DFT results

| Compound | Case | Functional | Remark | Magnetic moment of the Co solute [μB] |
|---|---|---|---|---|
| Co substituting for Al at the Σ3 (112)[1-10] symmetric tilt grain boundary in L12 Al3Sc | 1.22 solute atoms per nm² | r2SCAN | the functionals differ on the solute's moment | 1.21 |
| Ni-site Co in the Σ5 (210)/[001] symmetric tilt GB of NiAl with the CsCl structure | solute coverage of 1.36 nm⁻² | r2SCAN | the solute's site lies off the boundary plane; the functionals differ on the solute's moment | 1.06 |